Within DFT-r2SCAN, Ni incorporated on the Ir sublattice (Ni_Ir) in TiIrCuAl in F-43m (1 in 8) is found to have a N(E) within ~0.4 eV of EF of 0.591 states/eV per atom.